At the PET-OMat-S (machine-learned potential) level, the (010) surface of PtNiGe2 (Pmc21) (6.1 Å film) shows a surface energy of 1.44 J/m².
According to DFT (LDA), the (010) surface plane of Co-Pt-Al compound CoPtAl₂ (No. 26) (15.5 Å film) (remark: doubtful: it includes the strain energy of another functional's geometry) has a surface energy of 2.27 J/m².
At the DFT-PBE level, the (11-20) surface plane of cobalt nickel silicide CoNi₂Si₆ (No. 164) (5.6 Å film) (remark: doubtful: it includes the strain energy of another functional's geometry) shows a surface energy of 1.52 J/m².
According to PET-OMat-S (machine-learned potential), the (001) α-molybdenum disilicide surface (11.7 Å film) has a surface energy of 2.12 J/m².
According to DFT (LDA), the (11-20) surface of SrTiNi2Sb2 (R3m) (6.5 Å film) (remark: doubtful: it includes the strain energy of another functional's geometry) has a surface energy of 1.47 J/m².
According to r2SCAN+D4, the (110) surface of KI (Pm-3m) (6.1 Å film) (remark: doubtful: it includes the strain energy of another functional's geometry) has a surface energy of 0.18 J/m². As measured, KI (Fm-3m) has a surface energy of 0.139 J/m² ((001) face, extrapolated to 0 K, cleavage or contact angle).
According to DFT (r2SCAN), the (0001) surface plane of B₆P (boron subphosphide) (No. 166) (7.9 Å film) has a surface energy of 3.01 J/m².
According to DFT-PBEsol, the (110) surface plane of Pt-Ni-Al compound PtNi₄Al₅ (No. 123) (8.2 Å film) has a surface energy of 1.67 J/m².
According to DFT (r2SCAN), the (100) surface plane of lithium lanthanum titanium oxide LiLaTiO₄ (No. 129) (9.4 Å film) has a surface energy of 1.02 J/m².
According to DFT-PBEsol, the (100) Nb₂CTe surface (No. 44) (8.0 Å film) (remark: doubtful: it includes the strain energy of another functional's geometry) has a surface energy of 1.13 J/m².
According to MACE-MPA-0 (machine-learned potential), the (100) surface plane of Ta-W compound TaW (No. 65) (11.3 Å film) has a surface energy of 3.27 J/m².
At the r2SCAN+rVV10 level, the (11-20) surface plane of indium gallium aluminum arsenide In₂GaAl₂As₅ (No. 160) (8.3 Å film) (remark: doubtful: it includes the strain energy of another functional's geometry) shows a surface energy of 0.76 J/m².